First-principles data

- melt-quenched amorphous cobalt-iron-boron (49 at.% Co, 25 at.% Fe and 26 at.% B): r²SCAN (remark: a learned potential made the glass) phonon heat capacity C_v(100 K) in the harmonic approximation 0.223 J g⁻¹ K⁻¹, phonon heat capacity C_v(150 K) in the harmonic approximation 0.326 J g⁻¹ K⁻¹, phonon heat capacity C_v(200 K) in the harmonic approximation 0.391 J g⁻¹ K⁻¹, phonon heat capacity C_v(250 K) in the harmonic approximation 0.433 J g⁻¹ K⁻¹, phonon heat capacity C_v(300 K) in the harmonic approximation 0.461 J g⁻¹ K⁻¹, phonon heat capacity C_v(400 K) in the harmonic approximation 0.494 J g⁻¹ K⁻¹
- glassy Hf₂₁.₂Al₉.₁Y₇.₆O₅₁.₆N₁₀.₆: r2SCAN with HSE06's shift (remark: a learned potential made the glass) theoretical Tauc gap 4.192 eV, index of refraction at 633 nm 2.099
- glassy La₈.₁O₅₇.₃B₁₅Si₃.₁Mg₁₆.₅: r2SCAN+rVV10 (remark: a learned potential made the glass) average Born effective charge of B 2.10 e, average Born effective charge of La 3.92 e, average Born effective charge of Mg 2.05 e, average Born effective charge of O -1.85 e, average Born effective charge of Si 2.98 e
- glassy germanium-arsenic-selenium-sulfur (24 at.% Ge, 30 at.% As, 20 at.% Se and 26 at.% S): r2SCAN+rVV10 (remark: a learned potential made the glass; this method failed its lab check; its conductivities tend to be low) Allen–Feldman (AF) thermal conductivity at T = 300 K 0.162 W m-1 K-1, coefficient of thermal diffusivity at 300 K 0.115 mm²/s